Computed values

With PET-OMat-S (machine-learned potential), we obtain for RuPdSb [F-43m] a ΔEf of 0.0 eV/atom.
Calculations on Br₆KMo [R-3m] with r²SCAN yield a ΔEf of -1.1 eV/atom.
Calculations on Cu₃S₅SeZn₃ [P1] with r²SCAN yield a ΔEf of -0.6 eV/atom.
Calculations on CuFSrTe [P4/nmm] with SevenNet-0 (machine-learned potential) yield a ΔEf of -1.9 eV/atom.
With PET-MAD-S 1.6 (machine-learned potential), we obtain for HgTa₃ [Pm-3n] a ΔEf of 0.2 eV/atom.
Calculations on LiCd2GaSe3S [P1] with HSE yield a ΔEf of -0.9 eV/atom.
Calculations on C₅SiTi₄ [R3m] with optB88-vdW (remark: doubtful: it includes the strain energy of another functional's geometry) yield a ΔEf of 0.1 eV/atom.
Calculations on AlLiPdZr [P-43m] with GGA-PBEsol yield a ΔEf of -0.5 eV/atom.
With rev-vdW-DF2, we obtain for Pb3C [Cmme] a ΔEf of 0.9 eV/atom.
With rVV10, we obtain for Ti2TaS6 [C2/m] a ΔEf of -1.4 eV/atom.
With MACE-MPA-0+D3(BJ) (machine-learned potential), we obtain for Ag₄Ge₂HgTe₇ [Cc] a ΔEf of 0.0 eV/atom.
With SevenNet-l3i5 (machine-learned potential), we obtain for Fe3Pt2Pd5 [P4/mmm] a ΔEf of 0.0 eV/atom.
Calculations on CdNZr₃ [Cmcm] with r²SCAN yield a ΔEf of -0.9 eV/atom.
With HSE, we obtain for AlCs₂FH₄ [P4/mmm] a ΔEf of -0.9 eV/atom.
Calculations on Mn5Co [P-62m] with r²SCAN (remark: doubtful: a missing or small moment may come from starting with too little spin, or none) yield a ΔEf of 0.5 eV/atom.
Calculations on Y8AsP3Sb4 [I4/mmm] with HSE (remark: doubtful: it includes the strain energy of another functional's geometry) yield a ΔEf of -1.5 eV/atom.
Calculations on Au₄Ga₃P₃ [P3m1] with WC (remark: doubtful: it includes the strain energy of another functional's geometry) yield a ΔEf of 0.0 eV/atom.
Calculations on Ag₂GeLaSb [P4/nmm] with SCAN (remark: doubtful: it includes the strain energy of another functional's geometry) yield a ΔEf of -0.5 eV/atom.
Calculations on NbSe₄Te₂V₂ [P3m1] with rev-vdW-DF2 yield a ΔEf of -0.6 eV/atom.
With GGA-PBEsol, we obtain for AgCl₆FrKLa [F-43m] a ΔEf of -1.8 eV/atom.
Calculations on RhNiCu3Al5 [P4mm] with r2SCAN+rVV10 yield a ΔEf of -0.5 eV/atom.
With r²SCAN, we obtain for Ga₂GeO₅ [C2/c] a ΔEf of -1.9 eV/atom.
Calculations on N₄NbO₂Sc₂Ta [Pm] with HSE yield a ΔEf of -1.9 eV/atom.
Calculations on Zn4SeSTe2 [Aem2] with HSE yield a ΔEf of -0.7 eV/atom.